Calculated properties

Pd4Sr2Ge3Si in P-4m2, No. 115
functional: r2SCAN
DOS within ~0.4 eV of E_F: 0.471 states/eV per atom

Li8Rh4Al3Ga in P-43m
functional: LAK
DOS within ~0.4 eV of E_F: 0.296 states/eV per atom
formation energy referenced to the F-43m phases of Li2RhGa and Li2RhAl: -1.214 meV per atom

InAg2Y5 in I4/mcm, No. 140
functional: BEEF-vdW
DOS within ~0.4 eV of E_F: 1.284 states/eV per atom

Ga4MnTi in P4/mmm, No. 123, Nb at the Ti position, 1 out of 4
functional: vdW-DF-C09
DOS within ~0.4 eV of E_F: 0.318 states/eV per atom

Zn2La13 in P-1, No. 2, Ga at the Zn position, 1 out of 4
functional: SG4
DOS within ~0.4 eV of E_F: 1.454 states/eV per atom

NbTiO4 in Cm, No. 8
functional: r2SCAN+rVV10
remark: doubtful: the average over energy may be far from the value at the Fermi level itself, and can even change the other way
DOS within ~0.4 eV of E_F: 0.477 states/eV per atom

Pd2MoGe3 in Pmc21, No. 26
functional: r2SCAN+SOC
DOS within ~0.4 eV of E_F: 0.294 states/eV per atom

ZnRuCa in C2/m, No. 12, Zr at the Ca position, 1 out of 12
functional: r2SCAN+SOC
DOS within ~0.4 eV of E_F: 0.628 states/eV per atom

ScSe5 in Cmcm, No. 63, Bi at the Se position (3-fold site), 1 out of 30
functional: r2SCAN
remark: doubtful
DOS within ~0.4 eV of E_F: 0.184 states/eV per atom

FeIrCaGe2 in I-4m2, No. 119, Sc at the Ca position, 1 out of 5
functional: r2SCAN+rVV10
DOS within ~0.4 eV of E_F: 0.589 states/eV per atom
spin polarization ratio near the Fermi energy: -10.89 %
total magnetization of the cell: 14.43 μB
maximum site-projected spin moment: 2.867 μB

Al3InN2P2 in P3m1, No. 156, Si at the Al position (site 2 of 3), 1 out of 12
functional: TM
DOS within ~0.4 eV of E_F: 0.192 states/eV per atom

La3Pt3Bi4 in I-43d, Hf substituting for La, 16.7% Hf
functional: LDA (VWN)
DOS within ~0.4 eV of E_F: 0.722 states/eV per atom

W3V in Immm, No. 71
functional: r2SCAN+SOC
remark: doubtful: the average over energy may be far from the value at the Fermi level itself, and can even change the other way
DOS within ~0.4 eV of E_F: 0.427 states/eV per atom

cubic Laves phase Cr2Nb, Sb at the Nb position, 1 out of 8
functional: PBEsol
DOS within ~0.4 eV of E_F: 1.017 states/eV per atom

Sr2LaRh4Sb3 in P-4m2
functional: r2SCAN+SOC
DOS within ~0.4 eV of E_F: 0.609 states/eV per atom

CaCuO2 in P4/mmm
functional: PBEsol
DOS within ~0.4 eV of E_F: 0.188 states/eV per atom